CdHgZn2Se4 (space group R3m) by PET-MAD-S 1.6+D3(BJ) (machine-learned potential) (remark: without LO-TO splitting) => top zone-centre optical mode 230 cm⁻¹